Computed values

With SevenNet-0+D3(BJ) (machine-learned potential), we obtain for a sheet of WMo4S5Se5 (Cm) (1 layer) a cleavage energy of 0.50 J/m².
With HSE06+D3, we obtain for an isolated sheet of HfSn₂S₃Se₃ (R3, No. 146) (2 monolayers) a cleavage energy of 0.22 J/m².